{"compound": "hcp Sn", "system": "initial structure: hcp", "method": "DFT (r2SCAN)", "D(E) averaged from about 0.2 eV below to about 0.2 eV above E_F [states/eV per atom]": 0.495, "mean Fermi velocity ⟨v_F⟩ [10⁵ m/s]": 12.89, "E − E(P63/mmc) [meV atom⁻¹]": 225.8}
{"compound": "bcc Fe", "system": "-3.6% [001] uniaxial strain", "experiment": "unstrained Fe (Im-3m): ordered moment 2.2 μB (for Fe, polarized neutron diffraction)", "method": "DFT-PBE", "D(E) averaged from about 0.2 eV below to about 0.2 eV above E_F [states/eV per atom]": 0.934, "mean Fermi velocity ⟨v_F⟩ [10⁵ m/s]": 4.204, "spin polarization near E_F [%]": 43.45, "maximum local spin moment [μB]": 2.103}
{"compound": "TaW₂N₃", "space_group": "P3̄m1, no. 164", "method": "DFT-PBEsol", "D(E) averaged from about 0.2 eV below to about 0.2 eV above E_F [states/eV per atom]": 0.479}
{"compound": "Co₂PF", "space_group": "R3̄m, no. 166", "method": "DFT (LDA)", "D(E) averaged from about 0.2 eV below to about 0.2 eV above E_F [states/eV per atom]": 0.711, "mean Fermi velocity ⟨v_F⟩ [10⁵ m/s]": 2.643}
{"compound": "ReSTe", "system": "sheet", "method": "PW91+SOC", "D(E) averaged from about 0.2 eV below to about 0.2 eV above E_F [states/eV per atom]": 0.837}
{"compound": "KNaVF₆", "space_group": "F4̄3m, no. 216", "system": "ε_biax = -1% in the (001) plane", "method": "rSCAN", "remark": "doubtful: the run may have ended in a false, metastable or unconverged electronic or spin state", "D(E) averaged from about 0.2 eV below to about 0.2 eV above E_F [states/eV per atom]": 0.601, "spin polarization near E_F [%]": 100, "maximum local spin moment [μB]": 0.979}
{"compound": "W₃Mo", "space_group": "R3̄m, no. 166", "system": "ε_biax = +1% in the (0001) plane", "method": "DFT (r2SCAN)", "D(E) averaged from about 0.2 eV below to about 0.2 eV above E_F [states/eV per atom]": 0.438, "mean Fermi velocity ⟨v_F⟩ [10⁵ m/s]": 8.016, "ΔE vs. the undeformed cell [meV atom⁻¹]": 5.208, "average in-plane stress (tensile positive) [GPa]": 5.285}
{"compound": "delta-TiN", "system": "P = 12 GPa", "experiment": "TiN (Fm-3m) at ambient pressure: plasma energy 7 eV", "method": "revPBE", "D(E) averaged from about 0.2 eV below to about 0.2 eV above E_F [states/eV per atom]": 0.410, "mean Fermi velocity ⟨v_F⟩ [10⁵ m/s]": 7.216, "Drude ħω_p (rms average over x, y and z) [eV]": 7.841, "mean ρ_0 × λ over crystal directions [10⁻¹⁶ Ω m²]": 5.942}
{"compound": "hcp Ir", "space_group": "P6₃/mmc, no. 194", "system": "(0001)-plane biaxial strain: +2%, cell clamped out of plane", "method": "DFT (LDA)", "D(E) averaged from about 0.2 eV below to about 0.2 eV above E_F [states/eV per atom]": 1.221, "ΔE vs. the undeformed cell [meV atom⁻¹]": 29.77, "average in-plane stress (tensile positive) [GPa]": 16.31}
{"compound": "AgAl₃", "space_group": "C2/m, no. 12", "system": "ε_biax = +1.6% in the (001) plane", "method": "DFT (LDA)", "remark": "doubtful: the k-mesh, or the interpolation on it, may be too coarse", "D(E) averaged from about 0.2 eV below to about 0.2 eV above E_F [states/eV per atom]": 0.313}
{"compound": "Hf₃TiC₄", "space_group": "Pm3̄m, no. 221", "method": "WC", "D(E) averaged from about 0.2 eV below to about 0.2 eV above E_F [states/eV per atom]": 0.136}
{"compound": "RuNiAl₂", "space_group": "P4/mmm, no. 123", "system": "+3% [100]/[001] shear strain", "method": "DFT-PBEsol", "D(E) averaged from about 0.2 eV below to about 0.2 eV above E_F [states/eV per atom]": 0.345, "mean Fermi velocity ⟨v_F⟩ [10⁵ m/s]": 5.346, "ΔE vs. the undeformed cell [meV atom⁻¹]": 4.050, "shear stress [GPa]": 3.448}
{"compound": "HfTiN₂", "space_group": "P4/mmm, no. 123", "system": "uniaxial [110] strain of +1.6%, laterally clamped", "method": "DFT-PBE", "D(E) averaged from about 0.2 eV below to about 0.2 eV above E_F [states/eV per atom]": 0.418, "mean Fermi velocity ⟨v_F⟩ [10⁵ m/s]": 7.264, "ΔE vs. the undeformed cell [meV atom⁻¹]": 4.720, "uniaxial stress σ (positive in tension) [GPa]": 8.530}
{"compound": "1T-PdTe₂", "system": "+2% [11̄00] uniaxial strain", "method": "DFT-PBE", "D(E) averaged from about 0.2 eV below to about 0.2 eV above E_F [states/eV per atom]": 0.499, "ΔE vs. the undeformed cell [meV atom⁻¹]": 1.578, "uniaxial stress σ (positive in tension) [GPa]": 1.185}
{"compound": "PdNi3Si2", "space_group": "P-3m1", "system": "at 1.5 GPa", "method": "DFT-PBE", "D(E) averaged from about 0.2 eV below to about 0.2 eV above E_F [states/eV per atom]": 0.551}
{"compound": "ZrVTi2Si4", "space_group": "Pmm2", "method": "DFT-PBE", "D(E) averaged from about 0.2 eV below to about 0.2 eV above E_F [states/eV per atom]": 0.574}
{"compound": "SnGe₆C", "space_group": "P3m1, no. 156", "system": "+2% [0001] uniaxial strain", "method": "rev-vdW-DF2", "D(E) averaged from about 0.2 eV below to about 0.2 eV above E_F [states/eV per atom]": 0.063}
{"compound": "MgIr₂Si", "space_group": "Fm3̄m, no. 225", "method": "DFT-PBEsol", "remark": "doubtful: the average over energy may be far from the value at the Fermi level itself, and can even change the other way", "D(E) averaged from about 0.2 eV below to about 0.2 eV above E_F [states/eV per atom]": 0.391, "mean Fermi velocity ⟨v_F⟩ [10⁵ m/s]": 3.211}
{"compound": "RuNbO₄", "space_group": "Cmmm, no. 65", "method": "DFT (LDA)", "D(E) averaged from about 0.2 eV below to about 0.2 eV above E_F [states/eV per atom]": 0.678, "spin polarization near E_F [%]": -35.82, "maximum local spin moment [μB]": 0.602}
{"compound": "Sn₂GeC", "space_group": "P3m1, no. 156", "method": "DFT-PBE", "D(E) averaged from about 0.2 eV below to about 0.2 eV above E_F [states/eV per atom]": 0.209}
{"compound": "VWMoSi₆", "space_group": "Fmm2, no. 42", "system": "+4.5% [100]/[010] shear strain", "method": "DFT (r2SCAN)", "D(E) averaged from about 0.2 eV below to about 0.2 eV above E_F [states/eV per atom]": 0.321}
{"compound": "HgGaSSe", "space_group": "R3m", "method": "TPSS", "D(E) averaged from about 0.2 eV below to about 0.2 eV above E_F [states/eV per atom]": 0.555}
{"compound": "TaNbAsP", "space_group": "Imm2, no. 44", "system": "ε_biax = -2.4% in the (100) plane", "method": "DFT (r2SCAN)", "remark": "doubtful: the k-mesh, or the interpolation on it, may be too coarse", "D(E) averaged from about 0.2 eV below to about 0.2 eV above E_F [states/eV per atom]": 0.125}
{"compound": "Ti₂CN", "space_group": "R3̄m, no. 166", "system": "ε_biax = +2% in the (0001) plane", "method": "DFT (r2SCAN)", "D(E) averaged from about 0.2 eV below to about 0.2 eV above E_F [states/eV per atom]": 0.323, "mean Fermi velocity ⟨v_F⟩ [10⁵ m/s]": 6.032, "ΔE vs. the undeformed cell [meV atom⁻¹]": 14.35, "average in-plane stress (tensile positive) [GPa]": 11.56}
{"compound": "Au₂AgSn", "space_group": "Amm2, no. 38", "method": "DFT-PBEsol", "D(E) averaged from about 0.2 eV below to about 0.2 eV above E_F [states/eV per atom]": 0.285}
{"compound": "BAlAsSb", "space_group": "Pmm2, no. 25", "method": "DFT-PBEsol", "remark": "doubtful", "D(E) averaged from about 0.2 eV below to about 0.2 eV above E_F [states/eV per atom]": 0.067}
{"compound": "BiCuCoSn", "space_group": "P3m1", "method": "DFT (LDA)", "D(E) averaged from about 0.2 eV below to about 0.2 eV above E_F [states/eV per atom]": 0.582, "mean Fermi velocity ⟨v_F⟩ [10⁵ m/s]": 5.181}
{"compound": "Ga2NP", "space_group": "R3m", "method": "DFT-PBEsol", "D(E) averaged from about 0.2 eV below to about 0.2 eV above E_F [states/eV per atom]": 0.079}
{"compound": "NbAg", "space_group": "P4/nmm, no. 129", "system": "ε_biax = +0.5% in the (001) plane", "method": "DFT (r2SCAN)", "D(E) averaged from about 0.2 eV below to about 0.2 eV above E_F [states/eV per atom]": 0.722, "mean Fermi velocity ⟨v_F⟩ [10⁵ m/s]": 4.252, "ΔE vs. the undeformed cell [meV atom⁻¹]": 0.586, "average in-plane stress (tensile positive) [GPa]": 1.105}
{"compound": "WHfSe₂Te₂", "space_group": "P6̄m2, no. 187", "system": "keeping the WMoSe₂Te₂ lattice", "method": "vdW-DF-C09", "D(E) averaged from about 0.2 eV below to about 0.2 eV above E_F [states/eV per atom]": 0.676}
{"compound": "WNb₃", "space_group": "R3̄m, no. 166", "method": "r2SCAN+rVV10", "D(E) averaged from about 0.2 eV below to about 0.2 eV above E_F [states/eV per atom]": 1.092, "mean Fermi velocity ⟨v_F⟩ [10⁵ m/s]": 5.744}
{"compound": "SrLa₂FeO₆", "space_group": "R3̄, no. 148", "method": "rSCAN", "D(E) averaged from about 0.2 eV below to about 0.2 eV above E_F [states/eV per atom]": 0.426, "spin polarization near E_F [%]": 99.90, "maximum local spin moment [μB]": 3.403}